## vapor-phase conversion of ZrF₄ to Zr((CH₃)₃CNH)F₃ by protonolysis with (CH₃)₃CNH₂ (byproduct HF)
PBE0-D3(BJ)//ωB97X-D3(BJ) results
remark: the same calculation in ωB97M-V missed its lab check on transition metals' reaction enthalpies
reaction enthalpy at 298 K: 92.9 kJ/mol

## gas-phase protolysis SiH(N(CH3)2)3 + N2H4 → SiH(N(CH3)2)2(NHNH2) + HN(CH3)2
ωB97M-V//ωB97X-D3(BJ) results
reaction enthalpy at 298 K: 3.1 kJ/mol
Gibbs energy of reaction at 100 °C and 1 bar: -3.0 kJ/mol
Gibbs energy of reaction at 200 °C and 1 bar: -4.9 kJ/mol
Gibbs energy of reaction at 300 °C and 1 bar: -6.8 kJ/mol
Gibbs energy of reaction at 400 °C and 1 bar: -8.8 kJ/mol

## gas-phase insertion reaction of SiF₂ with B(CH₃)₃ giving CH₃B(CH₃)SiF₂CH₃
r2SCAN-D4//ωB97X-D3(BJ) results
reaction enthalpy at 298 K: -134.4 kJ/mol

## the gas-phase ligand exchange RuCl4 + Si2H6 → RuHCl3 + SiH3SiH2Cl
ωB97M-V//ωB97X-D3(BJ) results
remark: not checked against measurements; a ground state's spin is unsure
reaction enthalpy at 298 K: -72.4 kJ/mol
Gibbs energy of reaction at 100 °C and 1 bar: -81.9 kJ/mol
Gibbs energy of reaction at 200 °C and 1 bar: -84.7 kJ/mol
Gibbs energy of reaction at 300 °C and 1 bar: -87.5 kJ/mol
Gibbs energy of reaction at 400 °C and 1 bar: -90.3 kJ/mol